Relaxed structures from a DFT study of Ti on Si's site near the interface of pseudomorphic Si0.75Ge0.25 on Si(001)

They can include metastable forms and reference structures, such as a clean host or a free molecule. Learned potentials proposed many of the starting structures, and made any amorphous part.

A periodic cell (Ge60Si419Ti, charge -1, net moment 1 μB), relaxed in HSE06:
480
Lattice="12.174 12.174 0 -12.174 12.174 0 0 0 32.9198" pbc="T T T"
Si -0.61 1.855 0.691
Ge -1.831 5.475 0.713
Si 1.83 6.684 0.708
Si -6.707 7.926 0.705
Si 5.469 7.927 0.705
Ge -3.054 9.135 0.712
Ge 9.121 9.137 0.713
Ge 0.63 10.307 0.689
Si -7.904 11.565 0.714
Si 4.27 11.566 0.714
Si -4.26 12.773 0.685
Si 7.915 12.774 0.685
Si -0.611 14.03 0.691
Si -9.136 15.205 0.71
Si 3.037 15.206 0.709
Si -5.495 16.462 0.687
Si 6.678 16.462 0.687
Ge -1.83 17.649 0.713
Si 1.829 18.858 0.707
Ge 0.63 22.482 0.688
Ge 0.013 0.026 2.086
Si -1.205 3.632 2.104
Si 2.405 4.849 2.058
Si -6.069 6.11 2.052
Si 6.107 6.111 2.052
Si -2.423 7.31 2.119
Si 1.231 8.478 2.107
Si -7.318 9.739 2.086
Si 4.857 9.739 2.086
Si -3.704 10.98 2.086
Si 8.471 10.981 2.086
Ge 0.013 12.2 2.086
Si -8.514 13.389 2.079
Si 3.659 13.39 2.078
Ge -4.864 14.618 2.081
Ge 7.31 14.618 2.081
Si -1.205 15.807 2.104
Si 2.405 17.024 2.058
Si -2.422 19.484 2.119
Si 1.231 20.652 2.107
Ge 4.249 5.497 3.436
Si -4.264 6.711 3.434
Ge 4.248 17.671 3.437
Si -4.262 18.886 3.435
Si -3.01 3.03 3.477
Si 0.603 4.276 3.459
Si -0.592 7.894 3.475
Si -9.134 9.136 3.466
Si 3.04 9.137 3.464
Si -5.506 10.353 3.46
Si 6.67 10.355 3.459
Ge -1.869 11.569 3.497
Ge 10.306 11.569 3.498
Si -10.308 12.784 3.466
Si 1.865 12.785 3.467
Si -6.705 13.97 3.46
Si 5.469 13.971 3.46
Si -3.01 15.204 3.477
Si 0.602 16.451 3.459
Si -0.592 20.068 3.476
Si 3.61 7.321 4.839
Si -4.881 8.516 4.786
Si 7.296 8.519 4.785
Si -1.2 9.708 4.827
Si -9.706 10.975 4.824
Si 2.468 10.975 4.822
Si -6.086 12.177 4.838
Si 6.089 12.177 4.838
Si 3.61 19.494 4.84
Si -1.199 21.883 4.828
Ge 1.21 2.435 4.869
Ge -3.641 4.88 4.853
Si 0.005 6.078 4.855
Si -2.455 13.42 4.895
Si 9.72 13.42 4.895
Ge 1.208 14.61 4.869
Ge -7.305 15.8 4.877
Ge 4.868 15.8 4.877
Ge -3.64 17.054 4.853
Si 0.005 18.252 4.857
Si 1.822 6.683 6.224
Ge -6.695 7.884 6.205
Ge 5.481 7.887 6.201
Ge -3.04 9.076 6.199
Ge 0.621 10.369 6.222
Si -7.913 11.618 6.201
Si 4.262 11.618 6.199
Si -4.288 12.816 6.222
Si 7.886 12.816 6.223
Si 1.822 18.857 6.226
Ge -3.038 21.253 6.203
Ge 0.621 22.543 6.224
Si -0.639 1.825 6.271
Si 3.03 3.05 6.287
Si -1.79 5.465 6.251
Si -0.641 14.001 6.273
Si 3.028 15.225 6.285
Si -5.466 16.427 6.263
Si 6.707 16.427 6.264
Si -1.789 17.639 6.254
Si 0 0.03 7.646
Si -1.214 3.651 7.636
Si 2.429 4.88 7.623
Si -2.452 7.246 7.618
Si 1.209 8.498 7.582
Ge -7.294 9.787 7.6
Ge 4.882 9.788 7.598
Ge -3.635 10.974 7.609
Ge 8.541 10.977 7.614
Si -0.001 12.203 7.644
Si -8.517 13.4 7.621
Si 3.654 13.4 7.616
Si -4.87 14.615 7.62
Si 7.303 14.614 7.62
Si -1.216 15.825 7.642
Si 2.428 17.053 7.626
Si -6.092 18.229 7.62
Si 6.079 18.225 7.627
Si -2.451 19.421 7.62
Si 1.209 20.672 7.584
Si 0.614 4.267 9
Si 4.265 5.45 8.982
Si -4.27 6.647 8.975
Ge -0.62 7.915 9.004
Ge 3.005 9.145 9.001
Si -5.462 10.357 9.001
Si 6.711 10.356 9.003
Si -1.8 11.571 9.02
Si 10.378 11.576 9.027
Si -10.34 12.806 8.992
Si 1.834 12.806 8.989
Si -6.696 14.031 8.98
Si 5.472 14.032 8.975
Si -3.049 15.204 8.998
Si 9.129 15.203 8.992
Si 0.614 16.442 9.004
Si 4.261 17.619 8.991
Si -4.27 18.821 8.974
Ge -0.618 20.09 9.006
Ge 3.004 21.318 9.004
Si -3.683 4.84 10.348
Si 1.254 2.457 10.357
Si 0.027 6.075 10.385
Ge 3.661 7.269 10.409
Ge -4.859 8.503 10.377
Ge 7.317 8.502 10.378
Si -1.223 9.762 10.412
Si -9.8 10.988 10.377
Si 2.375 10.989 10.374
Ge -6.057 12.202 10.378
Ge 6.11 12.206 10.371
Si -2.447 13.379 10.361
Si 9.732 13.388 10.367
Si 1.255 14.627 10.358
Si -7.302 15.829 10.373
Si 4.866 15.819 10.382
Si -3.687 17.019 10.355
Si 0.028 18.25 10.389
Ge 3.658 19.442 10.413
Si -1.22 21.937 10.416
Ge -0.582 1.796 11.748
Si 3.051 3.072 11.744
Ge -1.855 5.509 11.736
Ge -0.587 13.958 11.734
Si 6.695 16.427 11.743
Ge -1.855 17.684 11.738
Si 1.809 6.673 11.793
Si -6.674 7.874 11.799
Si 5.501 7.871 11.799
Si -3.038 9.163 11.782
Si 9.138 9.16 11.783
Si 0.607 10.342 11.768
Ge -7.954 11.58 11.765
Ge 4.219 11.579 11.765
Si -4.222 12.803 11.79
Si 7.944 12.809 11.778
Si 3.044 15.231 11.762
Si -5.485 16.433 11.754
Si 1.808 18.847 11.801
Si 0.607 22.516 11.775
Si 2.448 4.868 13.149
Si -2.479 7.34 13.142
Si 1.239 8.525 13.122
Si 8.515 10.98 13.138
Si -8.557 13.439 13.125
Si -4.851 14.63 13.127
Si 7.322 14.63 13.126
Si 6.108 18.228 13.145
Si 1.239 20.699 13.133
Ge -1.218 3.659 13.18
Ge -7.301 9.711 13.192
Ge 4.88 9.711 13.187
Si -3.647 10.972 13.158
Si 0.011 12.13 13.163
Si 3.61 13.416 13.151
Ge -1.223 15.817 13.161
Si 2.449 17.038 13.155
Si -6.075 18.236 13.163
Si -2.47 19.515 13.15
Si 0.01 24.308 13.168
Si 0.65 4.26 14.526
Si 4.264 5.477 14.528
Si -4.27 6.706 14.528
Ge -0.62 7.95 14.51
Si -1.821 11.558 14.52
Si 10.331 11.559 14.501
Si 1.827 12.743 14.521
Si -10.328 12.772 14.492
Ge -6.698 14.005 14.524
Ge 5.477 14.004 14.53
Si -3.083 15.249 14.538
Si 9.089 15.249 14.543
Si 0.635 16.413 14.507
Si 4.284 17.65 14.512
Si -4.265 18.876 14.533
Ge -0.615 20.119 14.529
Si 3.017 9.101 14.553
Si -5.445 10.36 14.556
Si 6.734 10.356 14.553
Si 3.013 21.28 14.567
Ge 1.227 2.418 15.92
Si -3.667 4.894 15.909
Ge 0.016 6.077 15.93
Si 3.656 7.292 15.908
Si -4.864 8.525 15.91
Si 7.319 8.523 15.911
Si -1.228 9.775 15.926
Si 2.434 10.937 15.902
Si -9.737 10.982 15.874
Si 6.088 12.148 15.925
Si -6.092 12.155 15.928
Ge -2.454 13.399 15.912
Ge 9.718 13.396 15.913
Ge 1.235 14.588 15.921
Si -7.305 15.854 15.923
Si 4.871 15.856 15.925
Si -3.661 17.062 15.913
Ge 0.021 18.216 15.919
Si 3.673 19.45 15.892
Si -1.245 21.967 15.91
Si 0.572 22.671 17.188
Si -0.632 1.873 17.325
Si -1.86 5.49 17.296
Si 1.862 6.701 17.31
Si -6.695 7.924 17.271
Si 5.484 7.906 17.266
Si -3.046 9.143 17.279
Si 0.609 10.359 17.279
Si 4.261 11.53 17.272
Si -7.922 11.555 17.274
Si -4.293 12.774 17.306
Si 7.88 12.767 17.308
Si -0.614 14.004 17.318
Si -9.1 15.226 17.303
Si 3.093 15.183 17.31
Si -5.481 16.445 17.279
Si 6.695 16.452 17.282
Si -1.851 17.639 17.3
Si 1.91 18.766 17.255
Si -3.039 21.298 17.287
Si -0.013 0.05 18.643
Si -6.091 6.1 18.643
Si 6.055 6.079 18.644
Si -2.442 7.323 18.646
Si 1.222 8.532 18.645
Si 4.873 9.719 18.641
Si -8.514 13.386 18.645
Si 3.679 13.352 18.645
Si -4.878 14.616 18.647
Si 7.296 14.616 18.645
Ti 1.202 20.724 18.641
Si -1.245 3.688 18.663
Si 2.429 4.864 18.663
Si -7.267 9.754 18.652
Si 8.517 10.944 18.654
Si -3.632 10.965 18.655
Si 0.014 12.176 18.656
Si -1.226 15.827 18.665
Si 2.46 16.989 18.652
Si -2.484 19.457 18.661
Si 0.596 4.266 20.015
Si 4.246 5.473 20.018
Si -4.266 6.705 20.008
Si -0.607 7.916 20.003
Si 3.046 9.132 20.01
Si 6.692 10.338 20.012
Si -5.449 10.359 20.005
Si -1.809 11.569 20.012
Si 10.351 11.557 20.005
Si -10.345 12.786 20.007
Si 1.841 12.783 20.009
Si -6.696 13.999 20.013
Si 5.483 13.996 20.015
Si -3.052 15.213 20.016
Si 9.117 15.216 20.017
Si 0.61 16.436 20.012
Si 4.264 17.656 20.012
Si -4.305 18.856 20.004
Si -9.023 9.179 20.079
Si -0.724 20.029 20.083
Si 1.216 2.436 21.367
Si -3.66 4.874 21.369
Si -0.001 6.094 21.372
Si 3.649 7.306 21.373
Si -4.876 8.525 21.373
Si 7.302 8.516 21.374
Si -1.217 9.738 21.371
Si -9.708 10.983 21.393
Si 2.439 10.957 21.372
Si -6.083 12.175 21.373
Si 6.092 12.169 21.371
Si -2.435 13.389 21.374
Si 9.736 13.382 21.366
Si 1.218 14.609 21.367
Si -7.308 15.823 21.376
Si 4.872 15.83 21.369
Si -3.66 17.042 21.372
Si -0.027 18.234 21.4
Si 3.668 19.481 21.384
Si -1.237 21.907 21.382
Si -0.611 1.822 22.725
Si 3.038 3.048 22.734
Si -1.829 5.479 22.728
Si 1.823 6.701 22.734
Si -6.689 7.9 22.747
Si 5.476 7.914 22.734
Si -3.045 9.128 22.73
Si 9.119 9.142 22.746
Si 0.61 10.347 22.73
Si 4.263 11.568 22.732
Si -4.26 12.78 22.734
Si 7.915 12.777 22.735
Si -0.607 13.997 22.732
Si 3.042 15.223 22.727
Si -5.481 16.431 22.735
Si 6.695 16.435 22.736
Si 1.82 18.873 22.721
Si 0.613 22.521 22.715
Si -7.906 11.598 22.755
Si -1.836 17.621 22.755
Si -1.218 3.65 24.086
Si 2.433 4.873 24.092
Si -6.077 6.083 24.106
Si 6.085 6.086 24.092
Si -2.435 7.302 24.091
Si 1.216 8.524 24.094
Si -7.305 9.743 24.087
Si 4.868 9.741 24.092
Si -3.653 10.954 24.094
Si 8.509 10.958 24.108
Si -0.002 12.172 24.091
Si -8.516 13.412 24.111
Si 3.65 13.396 24.087
Si -4.87 14.605 24.095
Si 7.305 14.606 24.09
Si -1.228 15.806 24.112
Si 2.431 17.051 24.085
Si -2.436 19.474 24.087
Si 1.216 20.698 24.083
Si 0 24.342 24.083
Si 0.606 4.262 25.449
Si -9.133 9.133 25.444
Si -10.352 12.786 25.449
Si 1.825 12.786 25.449
Si 5.477 14 25.449
Si 9.132 15.214 25.45
Si 4.259 17.651 25.449
Si -0.609 20.087 25.446
Si 4.26 5.48 25.451
Si -4.252 6.689 25.461
Si -0.611 7.912 25.452
Si 3.042 9.135 25.451
Si -5.481 10.345 25.451
Si 6.685 10.35 25.462
Si -1.827 11.564 25.454
Si 10.348 11.566 25.452
Si -6.692 14.01 25.465
Si -3.05 15.202 25.467
Si 0.608 16.435 25.45
Si -4.259 18.868 25.45
Si 1.216 2.437 26.811
Si -3.649 4.861 26.816
Si -0.002 6.086 26.812
Si 3.651 7.307 26.808
Si -4.868 8.52 26.811
Si 7.304 8.519 26.811
Si -1.219 9.738 26.813
Si -9.74 10.959 26.806
Si 2.434 10.962 26.81
Si -6.09 12.172 26.812
Si 6.078 12.177 26.816
Si -2.439 13.382 26.825
Si 9.74 13.391 26.814
Si 1.217 14.612 26.811
Si -7.302 15.834 26.818
Si 4.868 15.826 26.808
Si -3.656 17.04 26.813
Si -0.002 18.262 26.809
Si 3.65 19.481 26.803
Si -1.217 21.912 26.808
Si -0.608 1.83 28.175
Si 3.044 3.046 28.17
Si -1.826 5.472 28.174
Si 1.827 6.698 28.168
Si -6.697 7.909 28.163
Si 5.478 7.91 28.166
Si -3.045 9.131 28.174
Si 9.13 9.133 28.17
Si 0.61 10.349 28.169
Si -7.918 11.566 28.171
Si 4.254 11.569 28.176
Si -4.269 12.776 28.178
Si 7.909 12.783 28.17
Si -0.608 14.003 28.175
Si 3.045 15.219 28.171
Si -5.48 16.437 28.179
Si 6.692 16.43 28.171
Si -1.828 17.649 28.169
Si 1.827 18.873 28.166
Si 0.61 22.523 28.166
Si -1.216 3.652 29.542
Si 2.436 4.873 29.528
Si 6.079 6.087 29.533
Si -2.441 7.299 29.526
Si 1.221 8.525 29.529
Si -7.303 9.734 29.521
Si 4.871 9.736 29.523
Si -3.655 10.956 29.538
Si 8.52 10.96 29.531
Si -12.169 12.175 29.527
Si 0.005 12.175 29.529
Si -8.522 13.395 29.532
Si 3.649 13.397 29.537
Si -4.876 14.605 29.535
Si 7.298 14.605 29.533
Si -1.218 15.828 29.538
Si 2.436 17.048 29.526
Si 6.078 18.257 29.526
Si -2.441 19.475 29.524
Si 1.221 20.699 29.527
Si 0.617 4.264 30.893
Si 4.255 5.48 30.899
Si -4.273 6.695 30.882
Si -0.611 7.908 30.876
Si -9.12 9.125 30.887
Si 3.054 9.125 30.888
Si -5.486 10.347 30.889
Si 6.691 10.35 30.887
Si -1.823 11.573 30.886
Si 10.351 11.574 30.883
Si -10.346 12.783 30.892
Si 1.826 12.784 30.896
Si -6.701 14.001 30.902
Si 5.473 14.001 30.902
Si -3.05 15.213 30.892
Si 9.123 15.213 30.892
Si 0.616 16.439 30.89
Si 4.255 17.654 30.897
Si -4.271 18.873 30.884
Si -0.61 20.082 30.875
Si -3.681 4.866 32.236
Si 0.02 6.098 32.244
Si -4.902 8.513 32.241
Si 7.274 8.517 32.241
Si -1.221 9.735 32.218
Si -9.699 10.96 32.237
Si 2.475 10.96 32.239
Si -3.68 17.041 32.236
Si 0.019 18.272 32.242
Si -1.221 21.909 32.217
Si 1.221 2.437 32.254
Si 3.649 7.304 32.266
Si -6.089 12.17 32.257
Si 6.086 12.171 32.257
Si -2.431 13.393 32.258
Si 9.743 13.392 32.257
Si 1.219 14.613 32.254
Si -7.319 15.827 32.263
Si 4.855 15.828 32.262
Si 3.649 19.478 32.264
